- LaZr2Ir2 (I4/mmm), neutral La-on-Zr antisite, 25-atom cell, from the pure elements: DFT-PBEsol E_form 1.31 eV
- Fe₂Ga (P2₁/m, No. 11): DFT-PBEsol (remark: doubtful: it relaxed to a cell whose proportions differ from the given one's by over 8%) volume per atom 11.8 Å³/atom
- W2SeTe3 (Cm): r²SCAN+rVV10 lattice constant a 28.72 angstrom, b-axis lattice constant 3.477 angstrom, c 6.018 angstrom
- Fe₈Ir (I4/mmm, No. 139): DFT (r2SCAN) volume per atom 12.2 Å³/atom
- MgPt₆Bi (P4/mmm, No. 123), neutral Bi vacancy (V_{Bi}), 32-atom simulation cell: r²SCAN+SOC electronic DOS in a window of about ±0.4 eV centered on the Fermi energy 0.684 states/eV per atom
- HfSe₄ (P4/mcc, No. 124): DFT (LDA) electronic DOS in a window of about ±0.4 eV centered on the Fermi energy 0.172 states/eV per atom
- anti-K2NiF4-type K₄OBr₂, neutral interstitial H (Hᵢ), 35-atom simulation cell: hybrid DFT (HSE06) (remark: doubtful: the k-mesh, or the interpolation on it, may be too coarse) computed largest eigenvalue gap in the neighborhood of the Fermi level 2.088 eV
- (110) Ti₄Co₅Cu surface (P4/mmm, No. 123), t_film = 8.4 Å: DFT (r2SCAN) electron work function 4.40 eV
- SiTe (Cmc21), sheet, 1 layer: r²SCAN+D3(BJ) E_f 0.05 eV/atom
- Ag7AuAlGeSb (Cm): DFT (r2SCAN) volumetric mass density 9.889 g/cm^3, ⟨dNN⟩ 2.815 angstrom, lattice constant a 14.90 angstrom, b-axis lattice constant 4.115 angstrom, c 6.702 angstrom, angle between the a and c axes of the conventional cell 106.6 degrees
- La₂FePdO₆ (R3̄, No. 148): MS1 (remark: not the ground state) electronic DOS in a window of about ±0.4 eV centered on the Fermi energy 0.274 states/eV per atom, near-EF spin polarization -26.90 %, largest atomic spin magnetic moment 2.834 Bohr magnetons
- BaRhTeO6 (P312), (11-20) surface, 5.2 Å film: HISS (remark: doubtful: this k-mesh is coarse for a metal) E_vac − E_CBM 4.48 eV
- Li₃Hg₂In₃SeS₇ (P1, No. 1): DFT (r2SCAN) bulk modulus B0 43 GPa
- TaFe4Rh (F-43m), Ru substituting for Fe, 1 in 16: hybrid DFT (HSE06) (remark: doubtful: it includes the strain energy of another functional's geometry) substitutional energy -0.31 eV
- rhombohedral In₂O₃, Si substitutional on O (Si_{O}), substitution level 1/18: r²SCAN+D3(BJ) computed largest eigenvalue gap in the neighborhood of the Fermi level 0.599 eV, computed E_gap (HOMO-LUMO) 0.599 eV [measured: undoped In2O3 (corundum type, R-3c): band gap 3.0 eV (approximate)]
- (010) Hf₃NbCN₂ surface (Imm2, No. 44), t_film = 11.3 Å: DFT-PBEsol electronic DOS in a window of about ±0.2 eV centered on the Fermi energy 0.485 states/eV per atom